| Compound | Case | Method | Remark | Result |
|---|---|---|---|---|
| Zn/Hf co-substituted wurtzite AlN with cation-site fractions of 8.33% Zn and 8.33% Hf | film orientation (0001), 0% biaxial strain, Al40Zn4Hf4N48 simulation cell, one quasi-random structure | r²SCAN | the same calculation in r2SCAN+rVV10 missed its lab check | ordinary component of the high-frequency dielectric tensor, E ⊥ c 4.59; high-frequency dielectric constant parallel to the c axis 4.87 |
| Si(100)-(2×1), with one H on each dimer atom | (tert-butyl)phosphine adsorbed, 1.18 nm² cell | transition-state theory on HSE06-D3(BJ)//r2SCAN+rVV10 | not checked against measurements | lg(k_des/s⁻¹), molecular desorption, T = 150 °C 12.1; lg(k_des/s⁻¹), molecular desorption, T = 250 °C 12.9 |